{"compound": "molecular O2 at an interstitial site in a-Ga-Zn-O (Ga:Zn atomic ratio 1:5)", "system": "cavity-adjacent site, triplet η¹-O2 on Zn when q = 0, r(Zn–O) = 2.49 Å, terminal O not metal-coordinated", "method": "DD-PBE0", "remark": "a learned potential made the glass; not checked against measurements, and a related check on crystals missed; one site in one model", "effective correlation energy U [eV]": 0.08}